Calculations on CH2C(CH)O/Cu(111) with rev-vdW-DF2 yield a nearest surface Cu distance from adsorbate C of 1.97 Å, a nearest surface Cu distance from adsorbate O of 2.03 Å, a max. C-H bond length (adsorbate) of 1.11 Å, a maximum C–C bond distance in the adsorbate of 1.46 Å and a d(C–O) in the adsorbate of 1.34 Å.